Crystal  Symmetry  Case  Method  Result
hexagonal AlIrY  #189  -  N12  DOS within ~0.2 eV of EF 0.665 states/eV per atom
monoclinic CmS2  #11  +1.6% [001] uniaxial strain  r2SCAN  net magnetic moment μ 0.0 μB/atom